First-principles data

Formula	Case	Theory	Remark	Result
monoclinic HfO2	Sn_Hf-C_O complex, charge +2, on the O site with 3 Hf at 2.04 to 2.14 Å, atom: C with 3 O at 1.40 to 1.45 Å, 1 Sn at 2.09 Å and 1 Hf at 2.72 Å, part of the defect	PBEsol ΔSCF on r2SCAN geometries	such values missed their lab check	C 1s core-level shift with respect to the carbon interstitial in the +4 charge state -3.42 eV
hydroxylated α-Al2O3(1-102), with 4.1 terminal OH and 4.1 bridging OH per nm²	C atom (bonded to H and 2 C; 2.4 Å above the adsorbate-free surface's top heavy atom; one of 2 alike) of intact adsorbed pyridine, coverage 0.82 per nm²	HSE06 ΔSCF on r2SCAN+rVV10 geometries	not checked against measurements	core-level C 1s binding-energy shift (relative to C bonded to H and 2 C in gaseous pyridine, the lower in binding energy of 2 such) -0.57 eV
clean (111) surface of copper	C atom (bonded to 2 H, C and S; one of 2 alike) of intact adsorbed Et2S, surface coverage 1.14 nm⁻²	r2SCAN ΔSCF on r2SCAN+rVV10 geometries	not checked against measurements	core-level C 1s binding-energy shift (relative to C bonded to 2 H, C and S in gaseous Et2S, after adding the adsorbate-free surface's work function) -0.79 eV; initial-state part of the C 1s shift (relative to C bonded to 2 H, C and S in gaseous Et2S, after adding the adsorbate-free surface's work function) 1.75 eV; final-state (screening) part of the C 1s shift (relative to C bonded to 2 H, C and S in gaseous Et2S, after adding the adsorbate-free surface's work function) -2.54 eV
clean β-Si3N4(10-10) slab	C atom (in C5H7O2; bonded to O and 2 C; one of 2 alike) of reacted acetylacetone (enol) (split into C5H7O2 (on Si) and H (on N)), surface coverage 0.76 nm⁻²	r2SCAN ΔSCF on r2SCAN+rVV10 geometries	not checked against measurements; other products may be lower; less sure, as electrons probably drifted into a level that the hole pulls down	C 1s XPS binding-energy shift w.r.t. C bonded to O and 2 C in gas-phase 2,4-pentanedione (Hacac), bond lengths C-O 1.25 Å and C-C 1.43 to 1.50 Å -0.46 eV; final-state (screening) part of the C 1s shift (relative to C bonded to O and 2 C in gaseous Hacac, C-O 1.25 Å, C-C 1.43 to 1.50 Å) -3.15 eV
amorphous SiO2 with a surface OH density of 4.1 nm⁻²	C atom (in a molecule with no bond to the surface; bonded to O and 2 C; one of 2 alike) of intact adsorbed hexafluoroacetylacetone (enol), surface coverage 0.69 nm⁻²	r2SCAN ΔSCF on r2SCAN+rVV10 geometries	not checked against measurements; one small patch, and a learned potential made the glass; the surface is metastable, as it has a lower form	core-level C 1s binding-energy shift (relative to C bonded to O and 2 C in gaseous Hhfac, a mean over 2 such atoms) -0.67 eV; initial-state part of the C 1s shift (relative to C bonded to O and 2 C in gaseous Hhfac, a mean over 2 such atoms) 0.14 eV; final-state (screening) part of the C 1s shift (relative to C bonded to O and 2 C in gaseous Hhfac, a mean over 2 such atoms) -0.81 eV
(2×2)-O/Ru(0001) (0.25 ML, hcp hollow)	C atom (bonded to 3 H and C; C-C 1.53 Å; one of 3 alike) of intact adsorbed Hf(NEtMe)4, surface coverage 0.57 nm⁻²	RPBE ΔSCF on r2SCAN+rVV10 geometries	not checked against measurements; the hole is probably overscreened in this small cell; a charge-transfer final state, so the main line may lie higher	core-level C 1s binding-energy shift (relative to C bonded to 3 H and C in gaseous Hf(NEtMe)4, after adding the adsorbate-free surface's work function) 0.64 eV